amorphous Zr2Al2O7, reaction Zr-O + NH3 → Zr-NH2 + H-O of one molecule with one Zr-O bond, at one 2.17 Å bond picked for a low transition state, with the attacked Zr bonded to 7 O, and the leaving O to 1 Al and 2 Zr at angles of 99° and 138° to the bond, in the product by r²SCAN+rVV10 (remark: a learned potential made the glass; other bonds change too; the attacked bond doesn't fully break) -> distance between the attacked Zr and the leaving O 2.45 Å, interatomic distance from the attacked Zr center to the N of the reacting molecule 2.38 Å, N(molecule)–H(transferred) distance 2.46 Å, r(leaving O···transferred H) 0.98 Å